Simulation summary

r2SCAN+U gives CsCuMnF5 (space group Imma) a volume of 16 Å³ per atom.
r2SCAN+rVV10 gives Ag2CdSiSe4 (space group I-42m) a volume of 25 Å³ per atom.